Relaxed structures from a DFT study of acetylacetone (enol) adsorbed on TiN(111), with a full layer of F in the places of the next N

They can include metastable forms and reference structures, such as a clean host or a free molecule. Learned potentials proposed many of the starting structures, and made any amorphous part.

A slab (C5F12H8N36O14Ti48), relaxed in r2SCAN+rVV10 with the first 48 atoms held:
123
Lattice="10.3475 0 0 -5.1737 8.9612 0 0 0 30" pbc="T T F"
O 1.725 0 5
O 6.898 0 5
O -0.862 1.494 5
O 4.311 1.494 5
O 1.725 2.987 5
O 6.898 2.987 5
O -0.862 4.481 5
O 4.311 4.481 5
O -3.449 5.974 5
O 1.725 5.974 5
O -0.862 7.468 5
O 4.311 7.468 5
Ti 3.449 0 5.95
Ti 8.623 0 5.95
Ti 0.862 1.494 5.95
Ti 6.036 1.494 5.95
Ti -1.725 2.987 5.95
Ti 3.449 2.987 5.95
Ti 0.862 4.481 5.95
Ti 6.036 4.481 5.95
Ti -1.725 5.974 5.95
Ti 3.449 5.974 5.95
Ti -4.311 7.468 5.95
Ti 0.862 7.468 5.95
N 0 0 7.17
N 5.174 0 7.17
N 2.587 1.494 7.17
N 7.761 1.494 7.17
N 0 2.987 7.17
N 5.174 2.987 7.17
N -2.587 4.481 7.17
N 2.587 4.481 7.17
N 0 5.974 7.17
N 5.174 5.974 7.17
N -2.587 7.468 7.17
N 2.587 7.468 7.17
Ti 1.725 0 8.389
Ti 6.898 0 8.389
Ti -0.862 1.494 8.389
Ti 4.311 1.494 8.389
Ti 1.725 2.987 8.389
Ti 6.898 2.987 8.389
Ti -0.862 4.481 8.389
Ti 4.311 4.481 8.389
Ti -3.449 5.974 8.389
Ti 1.725 5.974 8.389
Ti -0.862 7.468 8.389
Ti 4.311 7.468 8.389
N 3.455 0.001 9.624
N 8.625 0.005 9.636
N 0.86 1.5 9.625
N 6.036 1.494 9.617
N -1.719 2.988 9.624
N 3.452 2.992 9.636
N 0.863 4.481 9.617
N 6.034 4.488 9.626
N -1.722 5.979 9.636
N 3.455 5.976 9.625
N -4.311 7.468 9.618
N 0.861 7.474 9.625
Ti 5.181 0.016 10.872
Ti 2.58 1.479 10.866
Ti 7.746 1.508 10.871
Ti 0.007 3.003 10.872
Ti 5.193 2.982 10.871
Ti 2.573 4.496 10.872
Ti 7.755 4.467 10.867
Ti 0.02 5.969 10.87
Ti 5.181 5.99 10.874
Ti -2.601 7.482 10.873
Ti 2.58 7.455 10.869
Ti -5.155 8.956 10.874
N 6.898 2.985 12.028
N 1.724 5.972 12.03
N -3.451 8.959 12.03
N 6.886 0.006 12.097
N -0.855 1.505 12.114
N 4.324 1.486 12.091
N 1.713 2.995 12.097
N -0.851 4.472 12.091
N 4.317 4.492 12.116
N 6.887 5.983 12.1
N -0.858 7.48 12.114
N 4.322 7.461 12.097
Ti 3.384 0.031 13.181
Ti 0.918 1.449 13.183
Ti 6.063 1.547 13.177
Ti 3.441 2.963 13.166
Ti 8.559 3.013 13.179
Ti 6.092 4.436 13.182
Ti 0.886 4.536 13.177
Ti -1.731 5.951 13.166
Ti 3.382 6.003 13.186
Ti 0.915 7.422 13.182
Ti -4.286 7.526 13.187
Ti 3.439 8.941 13.172
F 5.177 5.973 14.331
F 5.175 0.008 14.356
F 10.318 0.027 14.429
F 7.776 1.487 14.435
F 0.002 2.996 14.354
F 5.152 2.997 14.442
F 2.6 4.46 14.428
F -0.023 5.986 14.444
F -2.554 7.454 14.421
F 2.604 1.524 14.489
F -2.564 4.504 14.485
F 2.596 7.5 14.481
H 3.279 3.38 16.578
H -1.687 5.706 16.709
H 4.543 6.668 16.857
O 5.934 7.3 16.868
O 3.9 5.873 16.951
H -1.919 7.449 17.024
C 6.635 6.292 17.12
C 4.687 4.844 17.193
C 6.05 4.996 17.269
C -2.23 6.445 17.302
C 3.979 3.554 17.395
H 4.677 2.723 17.464
H 6.675 4.137 17.468
H 3.389 3.606 18.314
H -1.973 6.264 18.349

A slab (C5F12H8N36O14Ti48), relaxed in r2SCAN+rVV10 with the first 48 atoms held:
123
Lattice="10.3475 0 0 -5.1737 8.9612 0 0 0 30" pbc="T T F"
O 1.725 0 5
O 6.898 0 5
O -0.862 1.494 5
O 4.311 1.494 5
O 1.725 2.987 5
O 6.898 2.987 5
O -0.862 4.481 5
O 4.311 4.481 5
O -3.449 5.974 5
O 1.725 5.974 5
O -0.862 7.468 5
O 4.311 7.468 5
Ti 3.449 0 5.95
Ti 8.623 0 5.95
Ti 0.862 1.494 5.95
Ti 6.036 1.494 5.95
Ti -1.725 2.987 5.95
Ti 3.449 2.987 5.95
Ti 0.862 4.481 5.95
Ti 6.036 4.481 5.95
Ti -1.725 5.974 5.95
Ti 3.449 5.974 5.95
Ti -4.311 7.468 5.95
Ti 0.862 7.468 5.95
N 0 0 7.17
N 5.174 0 7.17
N 2.587 1.494 7.17
N 7.761 1.494 7.17
N 0 2.987 7.17
N 5.174 2.987 7.17
N -2.587 4.481 7.17
N 2.587 4.481 7.17
N 0 5.974 7.17
N 5.174 5.974 7.17
N -2.587 7.468 7.17
N 2.587 7.468 7.17
Ti 1.725 0 8.389
Ti 6.898 0 8.389
Ti -0.862 1.494 8.389
Ti 4.311 1.494 8.389
Ti 1.725 2.987 8.389
Ti 6.898 2.987 8.389
Ti -0.862 4.481 8.389
Ti 4.311 4.481 8.389
Ti -3.449 5.974 8.389
Ti 1.725 5.974 8.389
Ti -0.862 7.468 8.389
Ti 4.311 7.468 8.389
N 3.446 0.006 9.625
N 8.624 0.001 9.618
N 0.869 1.495 9.627
N 6.039 1.498 9.635
N -1.726 2.992 9.624
N 3.449 2.987 9.618
N 0.865 4.484 9.635
N 6.042 4.482 9.625
N -1.724 5.975 9.617
N 3.447 5.98 9.624
N -4.309 7.473 9.636
N 0.869 7.469 9.625
Ti 10.334 0.013 10.874
Ti 2.596 1.507 10.873
Ti 7.78 1.489 10.872
Ti -0.008 2.975 10.871
Ti 5.16 3 10.872
Ti -2.576 4.494 10.871
Ti 2.606 4.476 10.871
Ti -0.014 5.988 10.87
Ti 5.165 5.961 10.865
Ti -2.569 7.463 10.873
Ti 2.597 7.481 10.874
Ti -0.008 8.949 10.866
N 9.485 1.49 12.033
N 4.31 4.481 12.029
N -0.864 7.466 12.029
N 1.731 0.009 12.12
N 4.3 1.5 12.092
N 1.735 2.98 12.1
N 6.905 2.996 12.115
N -0.873 4.482 12.09
N -3.437 5.968 12.097
N 1.731 5.985 12.114
N 4.299 7.474 12.092
N 1.735 8.955 12.096
Ti 8.654 0.049 13.18
Ti 0.795 1.517 13.191
Ti 6.021 1.472 13.171
Ti -1.67 2.942 13.182
Ti 3.482 3.038 13.174
Ti 0.846 4.464 13.17
Ti 5.972 4.505 13.178
Ti 3.506 5.934 13.18
Ti -1.686 6.016 13.171
Ti 6.015 7.444 13.174
Ti 0.797 7.492 13.181
Ti -1.665 8.922 13.18
F 2.602 1.503 14.343
F 7.738 1.504 14.433
F 5.195 2.976 14.441
F -2.584 4.487 14.357
F 2.569 4.493 14.432
F 0.018 5.967 14.445
F -2.599 7.466 14.413
F 2.587 7.471 14.354
F -5.161 8.942 14.43
F 5.192 0.022 14.488
F 0.011 3.023 14.475
F 5.188 5.984 14.478
H -2.487 5.775 16.577
H 4.011 2.47 16.804
H 2.434 3.315 16.768
O 1.046 1.224 16.968
H -4.406 8.704 16.978
O -4.123 7.715 17.051
C 2.287 1.222 17.154
C 3.016 2.53 17.247
C -2.823 7.762 17.239
C 3.016 0.003 17.296
H 4.086 0.018 17.44
C -2.166 6.437 17.383
H -1.082 6.524 17.378
H 3.142 2.792 18.302
H -2.483 5.973 18.32

A slab (C5F12H8N36O14Ti48), relaxed in r2SCAN+rVV10 with the first 48 atoms held:
123
Lattice="10.3475 0 0 -5.1737 8.9612 0 0 0 30" pbc="T T F"
O 1.725 0 5
O 6.898 0 5
O -0.862 1.494 5
O 4.311 1.494 5
O 1.725 2.987 5
O 6.898 2.987 5
O -0.862 4.481 5
O 4.311 4.481 5
O -3.449 5.974 5
O 1.725 5.974 5
O -0.862 7.468 5
O 4.311 7.468 5
Ti 3.449 0 5.95
Ti 8.623 0 5.95
Ti 0.862 1.494 5.95
Ti 6.036 1.494 5.95
Ti -1.725 2.987 5.95
Ti 3.449 2.987 5.95
Ti 0.862 4.481 5.95
Ti 6.036 4.481 5.95
Ti -1.725 5.974 5.95
Ti 3.449 5.974 5.95
Ti -4.311 7.468 5.95
Ti 0.862 7.468 5.95
N 0 0 7.17
N 5.174 0 7.17
N 2.587 1.494 7.17
N 7.761 1.494 7.17
N 0 2.987 7.17
N 5.174 2.987 7.17
N -2.587 4.481 7.17
N 2.587 4.481 7.17
N 0 5.974 7.17
N 5.174 5.974 7.17
N -2.587 7.468 7.17
N 2.587 7.468 7.17
Ti 1.725 0 8.389
Ti 6.898 0 8.389
Ti -0.862 1.494 8.389
Ti 4.311 1.494 8.389
Ti 1.725 2.987 8.389
Ti 6.898 2.987 8.389
Ti -0.862 4.481 8.389
Ti 4.311 4.481 8.389
Ti -3.449 5.974 8.389
Ti 1.725 5.974 8.389
Ti -0.862 7.468 8.389
Ti 4.311 7.468 8.389
N 3.455 0.001 9.624
N 8.625 0.005 9.634
N 0.861 1.5 9.626
N 6.036 1.494 9.617
N -1.719 2.988 9.624
N 3.451 2.992 9.635
N 0.863 4.481 9.617
N 6.034 4.487 9.626
N -1.722 5.979 9.635
N 3.455 5.975 9.625
N -4.311 7.468 9.617
N 0.86 7.474 9.625
Ti 5.181 0.017 10.873
Ti 2.581 1.48 10.868
Ti 7.747 1.508 10.872
Ti 0.007 3.003 10.872
Ti 5.191 2.981 10.872
Ti 2.573 4.494 10.874
Ti 7.755 4.468 10.868
Ti 0.018 5.968 10.873
Ti 5.18 5.99 10.874
Ti -2.6 7.481 10.87
Ti 2.581 7.454 10.867
Ti -5.156 8.955 10.871
N 6.896 2.984 12.032
N 1.726 5.97 12.034
N -3.449 8.957 12.032
N 6.888 0.007 12.096
N -0.859 1.505 12.112
N 4.322 1.485 12.092
N 1.715 2.995 12.1
N -0.853 4.473 12.092
N 4.316 4.491 12.116
N 6.887 5.981 12.096
N -0.857 7.476 12.112
N 4.323 7.462 12.091
Ti 3.39 0.024 13.177
Ti 0.911 1.451 13.174
Ti 6.059 1.545 13.179
Ti 3.445 2.961 13.176
Ti 8.559 3.015 13.179
Ti 6.088 4.438 13.182
Ti 0.882 4.532 13.18
Ti -1.735 5.951 13.17
Ti 3.39 6.006 13.182
Ti 0.913 7.426 13.175
Ti -4.288 7.517 13.178
Ti 3.441 8.938 13.169
F 5.178 0.001 14.358
F 10.329 0.015 14.439
F 7.781 1.483 14.433
F -0.003 2.986 14.355
F 5.162 3.001 14.435
F 2.605 4.473 14.408
F -0.024 5.996 14.437
F 5.18 5.979 14.354
F -2.568 7.458 14.434
F 2.591 1.503 14.469
F -2.572 4.503 14.485
F 2.593 7.498 14.478
H 1.341 7.576 16.601
H 1.626 1.031 16.797
H 0.038 1.857 16.799
O 2.994 3.151 17.04
H 3.248 4.638 17.05
C 1.744 3.137 17.139
O 2.95 5.624 17.108
C 0.989 4.348 17.194
C 1.64 5.56 17.2
H -0.122 6.773 17.23
C 1.03 1.82 17.25
H -0.089 4.318 17.262
C 0.956 6.871 17.338
H 0.901 1.584 18.311
H 1.179 7.29 18.323

A slab (C5F12H8N36O14Ti48), relaxed in r2SCAN+rVV10 with the first 48 atoms held:
123
Lattice="10.3475 0 0 -5.1737 8.9612 0 0 0 30" pbc="T T F"
O 1.725 0 5
O 6.898 0 5
O -0.862 1.494 5
O 4.311 1.494 5
O 1.725 2.987 5
O 6.898 2.987 5
O -0.862 4.481 5
O 4.311 4.481 5
O -3.449 5.974 5
O 1.725 5.974 5
O -0.862 7.468 5
O 4.311 7.468 5
Ti 3.449 0 5.95
Ti 8.623 0 5.95
Ti 0.862 1.494 5.95
Ti 6.036 1.494 5.95
Ti -1.725 2.987 5.95
Ti 3.449 2.987 5.95
Ti 0.862 4.481 5.95
Ti 6.036 4.481 5.95
Ti -1.725 5.974 5.95
Ti 3.449 5.974 5.95
Ti -4.311 7.468 5.95
Ti 0.862 7.468 5.95
N 0 0 7.17
N 5.174 0 7.17
N 2.587 1.494 7.17
N 7.761 1.494 7.17
N 0 2.987 7.17
N 5.174 2.987 7.17
N -2.587 4.481 7.17
N 2.587 4.481 7.17
N 0 5.974 7.17
N 5.174 5.974 7.17
N -2.587 7.468 7.17
N 2.587 7.468 7.17
Ti 1.725 0 8.389
Ti 6.898 0 8.389
Ti -0.862 1.494 8.389
Ti 4.311 1.494 8.389
Ti 1.725 2.987 8.389
Ti 6.898 2.987 8.389
Ti -0.862 4.481 8.389
Ti 4.311 4.481 8.389
Ti -3.449 5.974 8.389
Ti 1.725 5.974 8.389
Ti -0.862 7.468 8.389
Ti 4.311 7.468 8.389
N 3.455 0.001 9.625
N 8.626 0.004 9.635
N 0.86 1.499 9.625
N 6.036 1.494 9.618
N -1.718 2.988 9.625
N 3.452 2.991 9.635
N 0.863 4.481 9.617
N 6.034 4.487 9.625
N -1.722 5.978 9.635
N 3.455 5.976 9.625
N -4.311 7.468 9.618
N 0.86 7.473 9.625
Ti 5.182 0.014 10.872
Ti 2.579 1.48 10.867
Ti 7.747 1.507 10.872
Ti 0.009 3.001 10.873
Ti 5.193 2.982 10.872
Ti 2.574 4.495 10.871
Ti 7.753 4.467 10.867
Ti 0.019 5.968 10.87
Ti 5.182 5.988 10.873
Ti -2.6 7.481 10.874
Ti 2.579 7.455 10.868
Ti -5.155 8.956 10.873
N 6.897 2.987 12.033
N 1.723 5.972 12.031
N -3.451 8.957 12.032
N 6.887 0.006 12.095
N -0.854 1.501 12.115
N 4.324 1.488 12.094
N 1.714 2.99 12.094
N -0.851 4.472 12.094
N 4.318 4.492 12.114
N 6.888 5.98 12.095
N -0.857 7.478 12.114
N 4.321 7.461 12.095
Ti 3.386 0.028 13.179
Ti 0.918 1.448 13.185
Ti 6.067 1.543 13.177
Ti 3.438 2.968 13.169
Ti 8.562 3.008 13.178
Ti 6.089 4.441 13.184
Ti 0.893 4.527 13.172
Ti -1.736 5.951 13.169
Ti 3.387 5.999 13.181
Ti 0.915 7.425 13.179
Ti -4.286 7.516 13.181
Ti 3.437 8.94 13.174
F 5.171 5.98 14.349
F 5.18 0.007 14.355
F 10.326 0.011 14.435
F 7.778 1.484 14.441
F 0.004 2.994 14.357
F 5.155 2.993 14.438
F 2.603 4.469 14.437
F -0.012 5.977 14.432
F -2.564 7.457 14.413
F 2.607 1.523 14.479
F -2.566 4.495 14.471
F 2.595 7.489 14.484
H 4.158 1.43 16.536
H -0.429 4.572 16.636
H -2.042 3.924 17.054
O -3.127 6.181 17.066
H -3.24 7.698 17.064
O -2.847 8.646 17.11
C -1.886 6.05 17.187
C -1.549 8.454 17.221
H 5.497 0.528 17.292
C 4.43 0.737 17.334
C -1.293 4.675 17.295
H 0.048 7.052 17.339
C -1.021 7.187 17.25
H 4.199 1.234 18.279
H -0.935 4.51 18.315

A slab (C5F12H8N36O14Ti48), relaxed in rev-vdW-DF2 with the first 48 atoms held:
123
Lattice="10.362 0 0 -5.181 8.9737 0 0 0 30.042" pbc="T T F"
O 1.727 0 5.007
O 6.908 0 5.007
O -0.863 1.496 5.007
O 4.317 1.496 5.007
O 1.727 2.991 5.007
O 6.908 2.991 5.007
O -0.863 4.487 5.007
O 4.317 4.487 5.007
O -3.454 5.982 5.007
O 1.727 5.982 5.007
O -0.863 7.479 5.007
O 4.317 7.479 5.007
Ti 3.454 0 5.958
Ti 8.635 0 5.958
Ti 0.863 1.496 5.958
Ti 6.045 1.496 5.958
Ti -1.727 2.991 5.958
Ti 3.454 2.991 5.958
Ti 0.863 4.487 5.958
Ti 6.045 4.487 5.958
Ti -1.727 5.982 5.958
Ti 3.454 5.982 5.958
Ti -4.317 7.479 5.958
Ti 0.863 7.479 5.958
N 0 0 7.18
N 5.181 0 7.18
N 2.591 1.496 7.18
N 7.772 1.496 7.18
N 0 2.991 7.18
N 5.181 2.991 7.18
N -2.591 4.487 7.18
N 2.591 4.487 7.18
N 0 5.982 7.18
N 5.181 5.982 7.18
N -2.591 7.479 7.18
N 2.591 7.479 7.18
Ti 1.727 0 8.401
Ti 6.908 0 8.401
Ti -0.863 1.496 8.401
Ti 4.317 1.496 8.401
Ti 1.727 2.991 8.401
Ti 6.908 2.991 8.401
Ti -0.863 4.487 8.401
Ti 4.317 4.487 8.401
Ti -3.454 5.982 8.401
Ti 1.727 5.982 8.401
Ti -0.863 7.479 8.401
Ti 4.317 7.479 8.401
N 3.459 0.001 9.639
N 8.637 0.004 9.648
N 0.862 1.5 9.64
N 6.045 1.496 9.633
N -1.722 2.992 9.638
N 3.456 2.996 9.648
N 0.864 4.487 9.633
N 6.043 4.493 9.64
N -1.725 5.987 9.648
N 3.459 5.984 9.639
N -4.317 7.479 9.633
N 0.862 7.483 9.64
Ti 5.187 0.013 10.886
Ti 2.585 1.484 10.879
Ti 7.76 1.507 10.884
Ti 0.006 3.004 10.886
Ti 5.196 2.986 10.884
Ti 2.579 4.499 10.885
Ti 7.767 4.476 10.88
Ti 0.016 5.978 10.883
Ti 5.187 5.995 10.888
Ti -2.602 7.49 10.886
Ti 2.585 7.468 10.882
Ti -5.166 8.969 10.886
N 6.899 0.004 12.111
N -0.858 1.504 12.127
N 4.327 1.49 12.105
N 1.718 2.997 12.11
N 6.908 2.99 12.057
N -0.855 4.48 12.105
N 4.322 4.496 12.127
N 1.727 5.981 12.058
N 6.899 5.989 12.112
N -0.86 7.488 12.126
N 4.326 7.472 12.11
N -3.455 8.972 12.058
Ti 3.403 0.025 13.196
Ti 0.907 1.46 13.199
Ti 6.066 1.537 13.194
Ti 3.447 2.97 13.187
Ti 8.585 3.011 13.195
Ti 0.881 4.53 13.194
Ti 6.087 4.451 13.197
Ti -1.732 5.962 13.187
Ti 3.401 6.006 13.201
Ti 0.906 7.442 13.198
Ti -4.298 7.523 13.202
Ti 3.446 8.954 13.194
F 5.182 0.006 14.404
F 0.002 2.998 14.404
F 5.183 5.981 14.384
F 10.343 0.018 14.464
F 2.601 1.516 14.508
F 7.783 1.493 14.467
F 5.165 2.997 14.47
F -2.575 4.501 14.503
F 2.601 4.472 14.459
F -0.015 5.992 14.473
F -2.564 7.47 14.453
F 2.595 7.499 14.502
H 3.153 3.37 16.689
H -1.661 5.274 16.974
H -1.786 7.071 16.96
H 4.639 6.584 17.109
O 6.044 7.132 17.111
O 3.939 5.81 17.176
C 4.674 4.721 17.337
C 6.706 6.068 17.279
C 6.053 4.797 17.377
C -2.159 6.147 17.418
H 4.558 2.578 17.475
C 3.901 3.455 17.489
H 6.639 3.888 17.505
H 3.35 3.474 18.442
H -1.9 6.165 18.489

A slab (C5F12H8N36O14Ti48), relaxed in vdW-DF2 with the first 48 atoms held:
123
Lattice="10.6041 0 0 -5.3021 9.1834 0 0 0 30.744" pbc="T T F"
O 1.768 0 5.124
O 7.069 0 5.124
O -0.883 1.531 5.124
O 4.418 1.531 5.124
O 1.768 3.061 5.124
O 7.069 3.061 5.124
O -0.883 4.592 5.124
O 4.418 4.592 5.124
O -3.535 6.122 5.124
O 1.768 6.122 5.124
O -0.883 7.653 5.124
O 4.418 7.653 5.124
Ti 3.534 0 6.098
Ti 8.837 0 6.098
Ti 0.883 1.531 6.098
Ti 6.186 1.531 6.098
Ti -1.768 3.061 6.098
Ti 3.534 3.061 6.098
Ti 0.883 4.592 6.098
Ti 6.186 4.592 6.098
Ti -1.768 6.122 6.098
Ti 3.534 6.122 6.098
Ti -4.418 7.653 6.098
Ti 0.883 7.653 6.098
N 0 0 7.348
N 5.302 0 7.348
N 2.651 1.531 7.348
N 7.953 1.531 7.348
N 0 3.061 7.348
N 5.302 3.061 7.348
N -2.651 4.592 7.348
N 2.651 4.592 7.348
N 0 6.122 7.348
N 5.302 6.122 7.348
N -2.651 7.653 7.348
N 2.651 7.653 7.348
Ti 1.768 0 8.597
Ti 7.069 0 8.597
Ti -0.883 1.531 8.597
Ti 4.418 1.531 8.597
Ti 1.768 3.061 8.597
Ti 7.069 3.061 8.597
Ti -0.883 4.592 8.597
Ti 4.418 4.592 8.597
Ti -3.535 6.122 8.597
Ti 1.768 6.122 8.597
Ti -0.883 7.653 8.597
Ti 4.418 7.653 8.597
N 3.539 0.001 9.86
N 8.839 0.004 9.869
N 0.882 1.535 9.863
N 6.186 1.531 9.855
N -1.763 3.062 9.86
N 3.536 3.065 9.868
N 0.885 4.592 9.855
N 6.184 4.597 9.862
N -1.766 6.127 9.868
N 3.539 6.124 9.861
N -4.418 7.654 9.856
N 0.883 7.658 9.862
Ti 5.306 0.013 11.14
Ti 2.648 1.519 11.133
Ti 7.942 1.543 11.137
Ti 0.004 3.074 11.139
Ti 5.317 3.055 11.135
Ti 2.641 4.605 11.137
Ti 7.951 4.58 11.132
Ti 0.015 6.117 11.136
Ti 5.306 6.136 11.141
Ti 2.648 7.642 11.135
Ti -2.662 7.665 11.138
Ti -5.288 9.178 11.139
N 7.063 0.005 12.397
N -0.88 1.537 12.409
N 4.426 1.526 12.385
N 1.761 3.067 12.396
N 7.07 3.058 12.352
N -0.876 4.586 12.384
N 4.421 4.599 12.408
N 1.767 6.12 12.353
N 7.063 6.129 12.397
N 4.425 7.648 12.39
N -0.881 7.661 12.407
N -3.534 9.181 12.354
Ti 3.494 0.026 13.502
Ti 0.921 1.5 13.505
Ti 6.197 1.566 13.498
Ti 3.532 3.039 13.49
Ti 8.797 3.083 13.499
Ti 0.893 4.629 13.499
Ti 6.222 4.561 13.499
Ti -1.767 6.101 13.49
Ti 3.491 6.147 13.505
Ti 0.919 7.622 13.503
Ti -4.408 7.694 13.508
Ti 3.532 9.163 13.498
F 5.303 0.005 14.724
F 0.001 3.068 14.723
F 5.304 6.119 14.7
F 10.586 0.019 14.775
F 7.961 1.53 14.768
F 2.661 1.551 14.814
F 5.291 3.069 14.783
F -2.64 4.605 14.81
F 2.659 4.578 14.762
F -0.014 6.131 14.785
F -2.626 7.645 14.753
F 2.654 7.672 14.809
H 3.384 3.506 16.993
H -1.757 5.562 17.193
H 4.628 6.802 17.382
H -1.855 7.339 17.352
O 6.213 7.405 17.377
O 4.02 6.005 17.467
C 6.856 6.34 17.583
C 4.823 4.94 17.662
C 6.192 5.061 17.715
C -2.234 6.389 17.724
C 4.077 3.648 17.826
H 4.759 2.801 17.877
H 6.787 4.171 17.869
H 3.477 3.681 18.74
H -1.967 6.293 18.782
